Simulation summary

formula  system  functional  Ge–F–Ge valence angle [°]
germanium  complex of F at an interstitial site and O at an interstitial site (F$_{i}$–O$_{i}$), at the measured lattice, charge +1, Cs symmetry, atom: the defect's F, with 2 Ge as neighbours  r2SCAN meta-GGA  125